Calculated properties

crystal; symmetry; theory; result
Ce3PuN6; No. 2; r²SCAN; "m*_DOS (electrons) 7.8 m_e; effective density of states in the conduction band at 300 K 5.5e+20 per cm³; spacing of the two lowest conduction bands in the spin channel of the CBM 0.00 eV; separation between the spin-up and spin-down conduction band minima 0.25 eV; effective mass of holes 6.9 m_e; density of states effective mass of holes 5.4 m_e"
TlLuP2S6; P21; r²SCAN; "m*_DOS (electrons) 1.4 m_e; effective density of states in the conduction band at 300 K 4.1e+19 per cm³; gap to the next-higher conduction band 0.37 eV; effective mass of holes 1.5 m_e; density of states effective mass of holes 2.7 m_e; hole effective density of states (Nv) at 300 K 1.1e+20 per cm³"
FrTi2Br7; No. 11; r2SCAN+U+rVV10; "m*_DOS (electrons) 11 m_e; effective density of states in the conduction band at 300 K 9.7e+20 per cm³; spacing of the two lowest conduction bands in the spin channel of the CBM 0.09 eV; density of states effective mass of holes 19 m_e; hole effective density of states (Nv) at 300 K 2.1e+21 per cm³; energy offset ΔE to the next same-spin valence band 0.00 eV"
Li4CoRuO6; C2; r2SCAN+U; "m*_DOS (electrons) 17 m_e; effective density of states in the conduction band at 300 K 1.8e+21 per cm³; spacing of the two lowest conduction bands in the spin channel of the CBM 0.01 eV; effective mass of holes 7.8 m_e; density of states effective mass of holes 11 m_e; hole effective density of states (Nv) at 300 K 8.9e+20 per cm³"
K2PbUO6; No. 225; r²SCAN; "m*_DOS (electrons) 41 m_e; effective density of states in the conduction band at 300 K 6.6e+21 per cm³; gap to the next-higher conduction band 0.01 eV; effective mass of holes 1.6 m_e; density of states effective mass of holes 11 m_e; hole effective density of states (Nv) at 300 K 9.6e+20 per cm³"
C9H13N3O3; No. 2; r2SCAN+rVV10; "m*_DOS (electrons) 8.8 m_e; effective density of states in the conduction band at 300 K 6.6e+20 per cm³; gap to the next-higher conduction band 0.04 eV; effective mass of holes 19 m_e; density of states effective mass of holes 12 m_e; hole effective density of states (Nv) at 300 K 9.9e+20 per cm³"
RbOsCl6; R-3m; r2SCAN+rVV10; "m*_DOS (electrons) 15 m_e; effective density of states in the conduction band at 300 K 1.5e+21 per cm³; spacing of the two lowest conduction bands in the spin channel of the CBM 0.04 eV; effective mass of holes 8.2 m_e; density of states effective mass of holes 13 m_e; hole effective density of states (Nv) at 300 K 1.1e+21 per cm³"
RbLiInBr3; No. 11; r2SCAN+rVV10; "m*_DOS (electrons) 1.4 m_e; effective density of states in the conduction band at 300 K 4.3e+19 per cm³; gap to the next-higher conduction band 0.55 eV; effective mass of holes 9.4 m_e; density of states effective mass of holes 9.7 m_e; hole effective density of states (Nv) at 300 K 7.6e+20 per cm³"